tetragonal Al3Ti2(100) (space group I4/mmm, No. 139), thickness t = 7.0 Å by HSE06 -> calculated band gap 0.00 eV
tetragonal NOSbTh2(100) (space group I-4m2, No. 119), thickness t = 12.0 Å by SCAN+rVV10 -> calculated band gap 0.00 eV
tetragonal CsCuF3(101) (space group P4/mbm, No. 127), thickness t = 8.4 Å by r2SCAN -> calculated band gap 0.92 eV
monoclinic Pd4Ru3 (space group C2/m, No. 12) by HSE06 -> calculated band gap 0.00 eV